Computed values

## Ag$_{3}$PSe$_{4}$(1 0 0) slab (Pmn2$_{1}$, no. 31), 7.8 Å film
HSE06 results
surface energy: 0.18 J/m^2

## Ni-Cd compound NiCd$_{3}$ (Pm-3m, no. 221), (1 1 1) slab, 9.5 Å film
BLYP results
remark: doubtful: it includes the strain energy of another functional's geometry
surface energy: 0.20 J/m^2